According to rVV10, a neutral In-site vacancy (V_In) (next to 1 Ga and 3 Se) in InGa₂TeSe₂ (P1, triclinic) (36 atoms/cell) has a calculated HOMO-LUMO gap of 0.000 eV.
According to r²SCAN, AuAlS₂ (R-3m, rhombohedral) has a lattice parameter a of 3.541 angstrom and a cell parameter along the c axis of 21.43 angstrom.
According to HSE06, a Bi substitutional on Mg (Bi_Mg) (site 1 of 3) in ordered Mg₀.₃₇₅Cd₀.₁₂₅Zn₀.₅S (P3m1, trigonal) (substitution level 1/9) has a ΔE_sub of 4.49 eV.
At the r²SCAN level, a Re substitutional on Mn (Re_Mn) in MnAgIn₂Te₄ (I-42m, tetragonal) (substitution level 1/4) shows a ΔE_sub of 3.39 eV.